{"formula": "PbSiGe2", "sg": "No. 115", "case": "As(Ge) center, 1 in every 16 substituted", "xc": "r2SCAN", "N(E) within ~0.4 eV of E_F [states/eV per atom]": 0.145}
{"formula": "RuO2", "sg": "P42/mnm", "xc": "LDA", "N(E) within ~0.4 eV of E_F [states/eV per atom]": 0.639}
{"formula": "HfTi7N4", "sg": "Amm2", "case": "S substituting for N (site 1 of 3), 1 in 8", "xc": "r2SCAN", "N(E) within ~0.4 eV of E_F [states/eV per atom]": 0.477}
{"formula": "MgCo6Si6", "sg": "P6/mmm", "xc": "r2SCAN", "N(E) within ~0.4 eV of E_F [states/eV per atom]": 0.380}
{"formula": "FeNiAs4", "sg": "R-3m", "case": "P substituting for As (4-fold site), 1 in 16", "xc": "MS2", "N(E) within ~0.4 eV of E_F [states/eV per atom]": 0.485}
{"formula": "Si4Ge3C", "sg": "No. 215", "xc": "vdW-DF-cx", "N(E) within ~0.4 eV of E_F [states/eV per atom]": 0.099}
{"formula": "rock salt TiC", "sg": "No. 225", "xc": "PW91", "N(E) within ~0.4 eV of E_F [states/eV per atom]": 0.156}
{"formula": "InAl3N3As", "sg": "No. 156", "case": "neutral Va(As) center, +3% biaxial strain in the (0001) plane of the ordered structure, 32-atom supercell", "xc": "PBE", "N(E) within ~0.4 eV of E_F [states/eV per atom]": 0.127}
{"formula": "Zr2TiPdSi4", "sg": "No. 6", "xc": "r2SCAN", "N(E) within ~0.4 eV of E_F [states/eV per atom]": 0.510}
{"formula": "TaNb2Al9", "sg": "Immm", "case": "neutral Al vacancy (site 4 of 4), 36-atom cell", "xc": "r2SCAN", "N(E) within ~0.4 eV of E_F [states/eV per atom]": 0.301}
{"formula": "ScFeGe", "sg": "No. 157", "case": "Cr(Fe) center, 1 in every 9 substituted", "xc": "PBE", "N(E) within ~0.4 eV of E_F [states/eV per atom]": 0.859, "spin polarisation in the vicinity of the Fermi level [%]": -37.80, "net magnetic moment of the simulation cell (spin only) [μ_B]": 17.25, "maximum spin magnetic moment on a single atom [μ_B]": 2.355}
{"formula": "ordered Sn0.375Si0.625", "sg": "No. 156", "case": "Ga(Si) center (site 4 of 5), 1 in every 20 substituted", "xc": "PBE", "N(E) within ~0.4 eV of E_F [states/eV per atom]": 0.179}